Simulation summary

Within DFT (PBE), WC-type vanadium(III) nitride is found to have an average DOS within approximately ±0.4 eV of the Fermi level of 0.209 states/eV per atom.
Within DFT (PBEsol), titanium vanadium oxide (TiVO4) (space group Pc) is found to have an average DOS within approximately ±0.4 eV of the Fermi level of 0.332 states/eV per atom, a DOS spin polarization near EF of 91.21 % and a largest atomic spin magnetic moment of 1.101 μ_B.
Within DFT (LDA), the Mg-Sc compound Mg3Sc (space group P6_3/mmc) (remark: doubtful) is found to have an average DOS within approximately ±0.4 eV of the Fermi level of 0.798 states/eV per atom.
Tantalum on a lattice site in bcc vanadium metal (1 out of 32) was studied in DFT (LDA), where its average DOS within approximately ±0.4 eV of the Fermi level equals 1.603 states/eV per atom.
A neutral aluminum-on-copper antisite defect (next to 8 Al, 5 Cu and 1 Rh) in Rh-Cu-Al compound RhCu5Al6 (space group Pmmm) (24-atom host supercell) was studied in DFT (r2SCAN), where its average DOS within approximately ±0.4 eV of the Fermi level equals 0.222 states/eV per atom.
A tantalum substitutional on niobium in NbWS3Te (space group P3m1) (1 out of 4) was studied in rev-vdW-DF2 (remark: doubtful), where its average DOS within approximately ±0.4 eV of the Fermi level equals 0.470 states/eV per atom.
Within DFT (PBE), Zr2Ge2PCl (space group P4mm) (remark: doubtful) is found to have an average DOS within approximately ±0.4 eV of the Fermi level of 0.230 states/eV per atom.
A bismuth substitutional on selenium (site 2 of 3) in Pt3SSe5 (space group R3) (dopant: Bi, 20%) was studied in DFT (LDA), where its average DOS within approximately ±0.4 eV of the Fermi level equals 0.300 states/eV per atom.
Within DFT (PBE), a bismuth substitutional on tin (next to 3 Ge and 1 Si) in Si2GeSn (space group P3m1) (dopant: Bi, 25%) (remark: doubtful) is found to have an average DOS within approximately ±0.4 eV of the Fermi level of 0.237 states/eV per atom.
An aluminum substitutional on indium in Lu-Au-In compound LuAu2In (space group Fm-3m) (dopant: Al, 25%) was studied in WC, where its average DOS within approximately ±0.4 eV of the Fermi level equals 0.360 states/eV per atom.
Within DFT (LDA), a neutral aluminum-on-phosphorus antisite defect in Al2PAs (space group R-3m) (52-atom host supercell) is found to have an average DOS within approximately ±0.4 eV of the Fermi level of 0.304 states/eV per atom.
Within DFT (PBE), platinum nickel germanide (PtNiGe2) (space group Pmn2_1) is found to have an average DOS within approximately ±0.4 eV of the Fermi level of 0.318 states/eV per atom.
Within WC, Fe7Co (space group Im-3m) is found to have an average DOS within approximately ±0.4 eV of the Fermi level of 0.843 states/eV per atom, a DOS spin polarization near EF of 11.12 % and a largest atomic spin magnetic moment of 2.389 μ_B.
A nitrogen substitutional on carbon in magnesium copper zirconium carbide (MgCu2ZrC2) (space group P4/mmm) (dopant: N, 12.5%) was studied in DFT (LDA), where its average DOS within approximately ±0.4 eV of the Fermi level equals 0.423 states/eV per atom.
Within LAK, a neutral C vacancy in Ge3Si2C (space group P3m1) (24-atom cell) is found to have an average DOS within approximately ±0.4 eV of the Fermi level of 0.160 states/eV per atom.
Within DFT (r2SCAN), Sn substituting for Ti in TiSe (space group Pnma) (12.5% Sn) is found to have an average DOS within approximately ±0.4 eV of the Fermi level of 0.570 states/eV per atom.